Simulation summary

[HSE03] ordered Ta0.75Nb0.25W2 (P3m1): density of states N(E) averaged over approximately E_F ± 0.4 eV = 0.451 states/eV per atom
[PBEsol] MnAl (Pm-3m): density of states N(E) averaged over approximately E_F ± 0.4 eV = 0.981 states/eV per atom, spin polarization near E_F = -76.19 %, largest on-site spin moment = 1.830 μB [observed: MnAl (τ, P4/mmm): ordered moment 1.94 μB (for Mn)]
[r²SCAN+rVV10] TiIr2Cu (P4/mmm), Zn incorporated on the Cu sublattice (Zn_Cu), 1 in 8: density of states N(E) averaged over approximately E_F ± 0.4 eV = 0.664 states/eV per atom
[r²SCAN+SOC] V3Ru (Cmcm), Ta substituting for V (site 1 of 2), 8.33% Ta: density of states N(E) averaged over approximately E_F ± 0.4 eV = 0.662 states/eV per atom